DFT results

compound & space group & system & theory & result \\
\hline
rhombohedral FeNiAl₂ & R3̄m & - & DFT (r2SCAN) & largest atomic magnetic moment 1.29 Bohr magnetons; net magnetization 0.00 T; abs((N_↑ − N_↓)/(N_↑ + N_↓)) at EF 0.00 %; energy of the lowest non-ferromagnetic order relative to the ferromagnetic state -98.4 meV per magnetic atom \\
orthorhombic mercuric chromate & Pmn2₁ & - & DFT (r2SCAN) & formation energy per atom -1.31 eV per atom \\
trigonal BaZn₃O₄ & P3₁21 & - & hybrid DFT (HSE06) & theoretical smallest valence-to-conduction band separation at the same k-point 3.12 eV; theoretical band gap including spin-orbit coupling 3.11 eV \\
cubic KBaSnTaO₆ & F4̄3m & - & hybrid DFT (HSE06) & theoretical band-gap energy 5.27 eV \\
monoclinic Sr₆TiSi₅O₁₈ & C2 & (101̄) surface plane & r²SCAN+rVV10 & depth of the valence band maximum below the vacuum level in semilocal DFT 7.22 eV; semilocal electron affinity χ = E_vac − EC 2.49 eV \\
tetragonal Cu₂Au₂O₃ & I4₁/amd & (100) surface plane & DFT (r2SCAN) & surface energy σ 0.92 J/m2 \\
rhombohedral Sc₂Th₂CN₃ & R3̄m & - & DFT (r2SCAN) & mean atomic volume 15.0 Å^3/atom \\
orthorhombic Bi₃O₄I & Pna2₁ & - & the study of doping limits (r²SCAN+rVV10, against HSE06's band edges) & Fermi-level limit for hole doping, measured upward from the top of the valence band 1.07 eV; n-type doping limit below the conduction band minimum 0.88 eV \\
orthorhombic CsRhPd₃Te₂ & Amm2 & - & DFT (r2SCAN) & mean atomic volume 24.8 Å^3/atom \\
tetragonal Cs₂(SH)(SeH) & P4₂/m & - & r²SCAN+rVV10 & magnetic moment 0.00 μB per atom \\
La2AgPO2 & P63/mmc & - & DFT (r2SCAN) & high-frequency dielectric constant ε∞ (r2SCAN) 8.50 \\
cubic rubidium tantalate & Pm3̄m & - & hybrid DFT (HSE06) & theoretical band-gap energy 3.47 eV \\
orthorhombic BeThN₂ & Pnma & - & DFT (r2SCAN) & shear elastic modulus 69 GPa; Young's modulus 175 GPa \\
rhombohedral Lu₃HfN₄ & R3̄m & (011̄8) surface plane & DFT (r2SCAN) & surface energy σ 1.43 J/m2 \\
monoclinic copper germanate & C2/m & (100) surface plane & r²SCAN+U & surface energy σ 0.10 J/m2 \\
La3InSe6 & P21212 & - & DFT (r2SCAN) & magnetic moment 0.00 μB per atom \\